r2SCAN gives the (100) surface of NiNbVO6 in C2/m a valence band maximum below the vacuum level of 7.79 eV.
r2SCAN gives the (130) surface of BaCuScS3 in Cmcm a valence band maximum below the vacuum level of 4.03 eV.
r2SCAN+rVV10 gives the (100) surface of Sb3AsO6 in P21 a valence band maximum below the vacuum level of 5.66 eV.
r2SCAN+rVV10 gives BaSrPH(102) in P21/c a valence band maximum below the vacuum level of 3.16 eV.
r2SCAN gives B1 MgSe(100) a valence band maximum below the vacuum level of 5.52 eV.
r2SCAN+rVV10 gives the (011) surface of Tl2SrTiSe4 in P21212 a valence band maximum below the vacuum level of 5.33 eV.
r2SCAN predicts that the (100) surface of PtSbP in P213 has a valence band maximum below the vacuum level of 5.05 eV.
r2SCAN+rVV10 gives BaAg2Se2(010) in Pnma a valence band maximum below the vacuum level of 4.74 eV.